First-principles data

Crystal; Symmetry; Case; Functional; Bulk modulus K [GPa]; lab value
4H-SnS2; P63mc; -; PBE+D3(BJ); 35; SnS2 (berndtite, P-3m1): bulk modulus = 29 GPa (single crystal, isothermal, linear P-V fit to 5 GPa, static compression)
ordered Hg0.25Zn0.75Ba0.5Ca0.5O2; P4/mmm; -; SevenNet-0 (machine-learned potential); 76; -
InGa3Sb4; P3m1; -; MACE-MPA-0 (machine-learned potential); 46; -
TiRu2Al; Fm-3m; same cell size and shape as TiNi2Al; RPBE; 290; -